HfZr2S6 in No. 164, -4.5% biaxial strain parallel to (0001), zero out-of-plane strain | PET-OMat-S+D3(BJ) (machine-learned potential) | total energy per atom referenced to zero strain 80.88 meV per atom | direction-averaged in-plane stress σip (positive for tension) -17.60 GPa
MoSTe, sheet | PET-OMat-S (machine-learned potential) | in-plane ⟨Y2D⟩ 95.12 N/m
MoSSe in No. 186 | optB88-vdW | ΔEf -0.8 eV per atom
MoB4 in Immm | rev-vdW-DF2 | D(E) averaged from about 0.4 eV below to about 0.4 eV above EF 0.098 states/eV per atom
Ta2WC3 in I4/mmm | optB88-vdW (remark: doubtful: it includes the strain energy of another functional's geometry) | ΔEf -0.4 eV per atom
HfTaNbN3 in No. 44, uniaxial [001] strain of +1.2% | DFT (PBE) | D(E) averaged from about 0.2 eV below to about 0.2 eV above EF 0.295 states/eV per atom | total energy per atom referenced to zero strain 1.371 meV per atom | applied uniaxial stress (σ > 0 for tension) 3.360 GPa
TiPtS2Se2 in No. 10 | PBE+D3(BJ) | theoretical density 6.529 g/cm³ | average nearest-neighbour interatomic distance 2.458 Å | a-axis length 5.660 Å | b 3.547 Å | lattice constant c 5.906 Å | angle between the a and c axes of the conventional cell 94.07 deg
SrHfP2 in No. 166, under an applied pressure of 1 GPa | revPBE | frequency of the lowest Γ-point optical mode (negative values denote imaginary frequencies) 99.02 cm⁻¹